[r²SCAN] NiRuIr₃ [P2₁/m, monoclinic]: Ni 3d projected DOS at the Fermi level (states/eV per Ni atom) = 1.29, Ru 4d projected DOS at the Fermi level (states/eV per Ru atom) = 1.29, Ir 5d projected DOS at the Fermi level (states/eV per Ir atom) = 1.03
[r²SCAN] Zr2TiN [Immm]: Zr 4d projected DOS at the Fermi level (states/eV per Zr atom) = 0.66, Ti 3d projected DOS at the Fermi level (states/eV per Ti atom) = 0.78, N 2p projected DOS at the Fermi level (states/eV per N atom) = 0.037
[r²SCAN] CoRh4Ir4 [I4/mmm]: Co 3d projected DOS at the Fermi level (states/eV per Co atom) = 0.85, Rh 4d projected DOS at the Fermi level (states/eV per Rh atom) = 1.02, Ir 5d projected DOS at the Fermi level (states/eV per Ir atom) = 1.00
[r²SCAN] body-centered cubic mercury: Hg 5d projected DOS at the Fermi level (states/eV per Hg atom) = 0.002
[r²SCAN] IrZnGe2 [Cmcm]: Ir 5d projected DOS at the Fermi level (states/eV per Ir atom) = 0.36, Zn 3d projected DOS at the Fermi level (states/eV per Zn atom) = 0.011, Ge 4s projected DOS at the Fermi level (states/eV per Ge atom) = 0.043, Ge 4p projected DOS at the Fermi level (states/eV per Ge atom) = 0.26
[r²SCAN] EuCdPb [P63mc]: Eu 5d projected DOS at the Fermi level (states/eV per Eu atom) = 0.15, Eu 4f projected DOS at the Fermi level (states/eV per Eu atom) = 0.10, Cd 4d projected DOS at the Fermi level (states/eV per Cd atom) = 0.004, Pb 6s projected DOS at the Fermi level (states/eV per Pb atom) = 0.006, Pb 6p projected DOS at the Fermi level (states/eV per Pb atom) = 0.097
[r²SCAN] Er₂Ni₃Si₅ [Ibam, orthorhombic]: Er 5d projected DOS at the Fermi level (states/eV per Er atom) = 0.28, Ni 3d projected DOS at the Fermi level (states/eV per Ni atom) = 0.25, Si 3p projected DOS at the Fermi level (states/eV per Si atom) = 0.16
[r²SCAN+rVV10] Y4SbAsTe2 [P2/m]: Y 4d projected DOS at the Fermi level (states/eV per Y atom) = 0.67, Sb 5s projected DOS at the Fermi level (states/eV per Sb atom) = 0.004, Sb 5p projected DOS at the Fermi level (states/eV per Sb atom) = 0.085, As 4s projected DOS at the Fermi level (states/eV per As atom) = 0.006, As 4p projected DOS at the Fermi level (states/eV per As atom) = 0.061, Te 5s projected DOS at the Fermi level (states/eV per Te atom) = 0.004
[r²SCAN] La₂W₃Si₄ [P2₁/c, monoclinic]: La 5d projected DOS at the Fermi level (states/eV per La atom) = 0.21, La 4f projected DOS at the Fermi level (states/eV per La atom) = 0.072, W 5d projected DOS at the Fermi level (states/eV per W atom) = 0.72, Si 3p projected DOS at the Fermi level (states/eV per Si atom) = 0.084
[r²SCAN] YSc₂AgC [P4/mmm, tetragonal]: Y 4d projected DOS at the Fermi level (states/eV per Y atom) = 0.77, Sc 3d projected DOS at the Fermi level (states/eV per Sc atom) = 0.53, Ag 4d projected DOS at the Fermi level (states/eV per Ag atom) = 0.066, C 2p projected DOS at the Fermi level (states/eV per C atom) = 0.056
[r²SCAN] YWFe6Co5 [Imm2]: Y 4d projected DOS at the Fermi level (states/eV per Y atom) = 0.23, W 5d projected DOS at the Fermi level (states/eV per W atom) = 0.91, Fe 3d projected DOS at the Fermi level (states/eV per Fe atom) = 0.43, Co 3d projected DOS at the Fermi level (states/eV per Co atom) = 0.76
[r²SCAN] NbNiZn [Pmma, orthorhombic]: Nb 4d projected DOS at the Fermi level (states/eV per Nb atom) = 0.74, Ni 3d projected DOS at the Fermi level (states/eV per Ni atom) = 0.32, Zn 3d projected DOS at the Fermi level (states/eV per Zn atom) = 0.012
[r²SCAN] PtAl3 [Cmcm]: Pt 5d projected DOS at the Fermi level (states/eV per Pt atom) = 0.14, Al 3p projected DOS at the Fermi level (states/eV per Al atom) = 0.21
[r²SCAN] Mg₄NiGa₃ [Pmm2, orthorhombic]: Ni 3d projected DOS at the Fermi level (states/eV per Ni atom) = 0.48, Ga 4s projected DOS at the Fermi level (states/eV per Ga atom) = 0.051, Ga 4p projected DOS at the Fermi level (states/eV per Ga atom) = 0.43
[r²SCAN+rVV10] Hg₂SiF₅ [Cm, monoclinic]: Hg 5d projected DOS at the Fermi level (states/eV per Hg atom) = 0.007, Si 3p projected DOS at the Fermi level (states/eV per Si atom) = 0.003, F 2p projected DOS at the Fermi level (states/eV per F atom) = 0.004
[r²SCAN] VPt9Al2 [P4/mmm]: V 3d projected DOS at the Fermi level (states/eV per V atom) = 0.80, Pt 5d projected DOS at the Fermi level (states/eV per Pt atom) = 0.67, Al 3p projected DOS at the Fermi level (states/eV per Al atom) = 0.098
[r²SCAN] Ta₄V₃Rh [P4/mmm, tetragonal]: Ta 5d projected DOS at the Fermi level (states/eV per Ta atom) = 0.61, V 3d projected DOS at the Fermi level (states/eV per V atom) = 1.19, Rh 4d projected DOS at the Fermi level (states/eV per Rh atom) = 0.31
[r²SCAN] PrRu₄B₄ [I4₁/acd, tetragonal]: Pr 5d projected DOS at the Fermi level (states/eV per Pr atom) = 0.46, Ru 4d projected DOS at the Fermi level (states/eV per Ru atom) = 1.25, B 2p projected DOS at the Fermi level (states/eV per B atom) = 0.22
[r²SCAN] Au [R-3m]: Au 5d projected DOS at the Fermi level (states/eV per Au atom) = 0.086
[r²SCAN] Ru₄InSb₁₂ [Im3̄, cubic]: Ru 4d projected DOS at the Fermi level (states/eV per Ru atom) = 1.59, In 5s projected DOS at the Fermi level (states/eV per In atom) = 0.024, In 5p projected DOS at the Fermi level (states/eV per In atom) = 0.064, Sb 5s projected DOS at the Fermi level (states/eV per Sb atom) = 0.017, Sb 5p projected DOS at the Fermi level (states/eV per Sb atom) = 0.70
[r²SCAN] Cu₃Ag₂Au₄ [C2/m, monoclinic]: Cu 3d projected DOS at the Fermi level (states/eV per Cu atom) = 0.098, Ag 4d projected DOS at the Fermi level (states/eV per Ag atom) = 0.050, Au 5d projected DOS at the Fermi level (states/eV per Au atom) = 0.073
[r²SCAN] Ag₂Zn₅Ga [I4mm, tetragonal]: Ag 4d projected DOS at the Fermi level (states/eV per Ag atom) = 0.043, Zn 3d projected DOS at the Fermi level (states/eV per Zn atom) = 0.006, Ga 4s projected DOS at the Fermi level (states/eV per Ga atom) = 0.089, Ga 4p projected DOS at the Fermi level (states/eV per Ga atom) = 0.27
[r²SCAN] Ag₃Zn₄ [P6₃/m, hexagonal]: Ag 4d projected DOS at the Fermi level (states/eV per Ag atom) = 0.042, Zn 3d projected DOS at the Fermi level (states/eV per Zn atom) = 0.005
[r²SCAN] MgGa₄Al [P6̄m2, hexagonal]: Ga 4s projected DOS at the Fermi level (states/eV per Ga atom) = 0.068, Ga 4p projected DOS at the Fermi level (states/eV per Ga atom) = 0.25, Al 3p projected DOS at the Fermi level (states/eV per Al atom) = 0.15
[r²SCAN] Mn₃VS₆ [R3, rhombohedral]: Mn 3d projected DOS at the Fermi level (states/eV per Mn atom) = 0.19, V 3d projected DOS at the Fermi level (states/eV per V atom) = 0.90, S 3p projected DOS at the Fermi level (states/eV per S atom) = 0.24
[r²SCAN] Mg₂Ni₃Si Laves phase: Ni 3d projected DOS at the Fermi level (states/eV per Ni atom) = 0.46, Si 3p projected DOS at the Fermi level (states/eV per Si atom) = 0.37
[r²SCAN+rVV10] InZrTe2 [R3m]: In 5s projected DOS at the Fermi level (states/eV per In atom) = 0.066, In 5p projected DOS at the Fermi level (states/eV per In atom) = 0.69, Zr 4d projected DOS at the Fermi level (states/eV per Zr atom) = 1.25, Te 5s projected DOS at the Fermi level (states/eV per Te atom) = 0.019, Te 5p projected DOS at the Fermi level (states/eV per Te atom) = 0.11
[r²SCAN] Ba₃Zn₂In [P4/mmm, tetragonal]: Ba 5d projected DOS at the Fermi level (states/eV per Ba atom) = 0.75, Zn 3d projected DOS at the Fermi level (states/eV per Zn atom) = 0.004, In 5s projected DOS at the Fermi level (states/eV per In atom) = 0.048, In 5p projected DOS at the Fermi level (states/eV per In atom) = 0.74
[r²SCAN] Y₁₆Ru₅In₁₄ [P2/m, monoclinic]: Y 4d projected DOS at the Fermi level (states/eV per Y atom) = 0.62, Ru 4d projected DOS at the Fermi level (states/eV per Ru atom) = 0.51, In 5s projected DOS at the Fermi level (states/eV per In atom) = 0.029, In 5p projected DOS at the Fermi level (states/eV per In atom) = 0.42
[r²SCAN+rVV10] InSb₂Te [P4/mmm, tetragonal]: In 5s projected DOS at the Fermi level (states/eV per In atom) = 0.25, In 5p projected DOS at the Fermi level (states/eV per In atom) = 0.17, Sb 5s projected DOS at the Fermi level (states/eV per Sb atom) = 0.056, Sb 5p projected DOS at the Fermi level (states/eV per Sb atom) = 0.51, Te 5s projected DOS at the Fermi level (states/eV per Te atom) = 0.036, Te 5p projected DOS at the Fermi level (states/eV per Te atom) = 0.29
[r²SCAN+U] Cu₂NiGeO₄ [Fmm2, orthorhombic]: Cu 3d projected DOS at the Fermi level (states/eV per Cu atom) = 0.38, Ni 3d projected DOS at the Fermi level (states/eV per Ni atom) = 0.018, Ge 4s projected DOS at the Fermi level (states/eV per Ge atom) = 0.003, Ge 4p projected DOS at the Fermi level (states/eV per Ge atom) = 0.003, O 2p projected DOS at the Fermi level (states/eV per O atom) = 0.048
[r²SCAN+U] Sr₃Mn₂GaO₉ [P3̄m1, trigonal]: Sr 4d projected DOS at the Fermi level (states/eV per Sr atom) = 0.023, Mn 3d projected DOS at the Fermi level (states/eV per Mn atom) = 0.006, Ga 4s projected DOS at the Fermi level (states/eV per Ga atom) = 0.00, Ga 4p projected DOS at the Fermi level (states/eV per Ga atom) = 0.007, O 2p projected DOS at the Fermi level (states/eV per O atom) = 0.34